formula	system	method	remark	ΔE_rxn (separated reactants → separated products) [eV]
a-SiO2 with a surface OH coverage of 4.1 per nm²	reaction O-H* + LaCp3 → O-La(C5H5)2* + CpH (LaCp3 = tris(cyclopentadienyl)lanthanum) at a full inhibitor layer of (dimethylamino)trimethylsilane (bound by SiMe3(NMe2) + H* → SiC3H9* + C2H7N; 2.8 per nm²), simulation cell cross-section 1.45 nm²	rev-vdW-DF2//r2SCAN+rVV10	not checked against measurements; one patch of a glass that a learned potential made; the slab has a lower form	0.76
clean C54-TiSi2(001)	reaction C5H7O2* + H2 → Hacac + H* at a full inhibitor layer of acetylacetone (enol) (bound by Hacac → C5H7O2* + H*; 2.6 per nm²), simulation cell cross-section 1.57 nm²	r2SCAN+rVV10	this method missed its lab check on layers' densities and losses; the slab has a lower form	2.46